## La2InScO6 [R3]
optB88-vdW results
remark: doubtful: the cell and its end members may not have kept one structure
energy of mixing from In3ScO6 and La3ScO6 in the R3 structure: -77.79 meV/atom